At the LAK on r2SCAN geometries level, an O atom (bonded to 2 Ga and 1 Zn; 2.72 Å from the defect) at an O vacancy holding one H (charge +1; as H on metal; the missing O was bonded to 2 Ga and 1 Zn; nearest metals Ga at 1.7 Å, Ga at 1.8 Å, Zn at 3.4 Å, Ga at 3.9 Å and In at 3.9 Å) in low-density a-InGaZnO4 (ρ = 5.24 g/cm³) (remark: such values missed their lab check; a learned potential made the glass) shows a C_Q (e²qQ/h) of ¹⁷O of 4.34 MHz.